DFT results

r²SCAN+rVV10 predicts that a rhombohedral Sb(0001)/cubic LaPt2(111) stack has a work of separation per unit area of 1.61 J/m2, a minimum atom–atom distance between film and substrate of 2.63 Å and a contact potential difference Φ(Sb) − Φ(LaPt2) of 1.67 eV.

r²SCAN+rVV10 gives a hexagonal ZnO(0001)A/trigonal HfSe2(0001) stack a work of separation per unit area of 1.14 J/m2, a minimum atom–atom distance between film and substrate of 1.83 Å and an interfacial dipole energy of -0.554 eV.

r²SCAN+rVV10 gives a tetragonal GeO2(100)/monoclinic ZrO2(110) stack a work of separation per unit area of 0.870 J/m2, a minimum atom–atom distance between film and substrate of 1.81 Å and an interfacial dipole energy of 1.99 eV.

r²SCAN+rVV10 gives a trigonal La2O3(0001)/cubic AlAs(111)A stack a work of separation per unit area of 1.96 J/m2, a minimum atom–atom distance between film and substrate of 1.83 Å and an interfacial dipole energy of -1.97 eV.